| formula | system | method | remark | result |
|---|---|---|---|---|
| F solute at the Σ3 (112)[1-10] STGB in fcc Cu | one solute atom per 0.63 nm² | r2SCAN | only its sign was checked against measurements | Rice-Wang embrittlement energy per solute atom, signed negative for embrittlers and positive for cohesion enhancers, solute at its lowest-energy site on either fracture surface -2.32 eV; ΔW_sep per unit area with the solute on its preferred fracture surface, at the most stable site -0.59 J/m2 |
| Ta solute atom at the [1-10]-axis Σ3 symmetric tilt CSL boundary on the (112) plane of bcc Mo | one solute atom per 0.73 nm² | r2SCAN | only its sign was checked against measurements | change in Griffith work of interfacial separation per solute atom (Rice-Wang, negative if embrittling), solute kept at the site where cleavage finds it 0.21 eV; change in work of separation per area, solute retained at the site exposed by cleavage 0.05 J/m2 |
| C at the Σ13 (31-40)[0001] symmetric tilt grain boundary in hcp Ru | one solute atom per 0.83 nm² | r2SCAN | only its sign was checked against measurements; the host has moments that may be an artifact | Rice-Wang embrittlement energy per solute atom, signed negative for embrittlers and positive for cohesion enhancers, solute at its lowest-energy site on either fracture surface -0.40 eV; ΔW_sep per unit area with the solute on its preferred fracture surface, at the most stable site -0.08 J/m2 |
| silicon substituting for aluminum at the Σ9 (221)[1-10] symmetric tilt grain boundary in CsCl-type RuAl | one solute atom per 0.80 nm² | RPBE | not checked against measurements | change in Griffith work of interfacial separation per solute atom (Rice-Wang, negative if embrittling), solute kept at the site where cleavage finds it 0.23 eV |
| As-for-Si substitution at the (110) twin interface in MnP-type NiSi | one solute atom per 0.68 nm² | PBEsol | not checked against measurements; the fracture surfaces are metastable | Rice-Wang embrittlement energy per solute atom, signed negative for embrittlers and positive for cohesion enhancers, solute at its lowest-energy site on either fracture surface -1.16 eV |
| sigma-5 (310)[001] symmetric tilt grain boundary in fcc Ir with B impurity | one solute atom per 0.94 nm² | PBEsol | only its sign in r2SCAN was checked against measurements | Rice-Wang embrittlement energy per solute atom, signed negative for embrittlers and positive for cohesion enhancers, solute at its lowest-energy site on either fracture surface -0.39 eV |
| substitutional Ti on Si sites at the Σ11 (113)[1-10] symmetric tilt grain boundary of fluorite-type CoSi2 | one solute atom per 0.94 nm² | PBEsol | not checked against measurements; the fracture surfaces are metastable | change in Griffith work of interfacial separation per solute atom (Rice-Wang, negative if embrittling), solute kept at the site where cleavage finds it 0.23 eV |
| Ni-site S at the commensurate NiAl(110)/TaN(0001) heterointerface, with TaN in the WC structure type and Ta-terminated | one solute atom per 1.51 nm², matched at 13:20 surface cells, rotated by 16.1°, TaN strained by 1.5% and -0.6% | RPBE | the same calculation in r2SCAN missed its lab check; an idealized interface, with no sites tried inside the TaN; the conductor would break within itself first | free-surface minus interface segregation energy per solute atom (Rice-Wang, negative = embrittling), with the solute on the NiAl fracture surface -1.20 eV |
| Th segregant at the Ti-terminated Ir(111)/TiN(111) coincidence interface | one solute atom per 1.02 nm², matched at 16:13 surface cells, rotated by 13.9°, TiN strained by 0.8% and 0.8% | PBEsol | the same calculation in r2SCAN missed its lab check; an idealized interface, with no sites tried inside the TiN; the conductor would break within itself first | free-surface minus interface segregation energy per solute atom (Rice-Wang, negative = embrittling), with the solute on the TiN fracture surface 0.46 eV |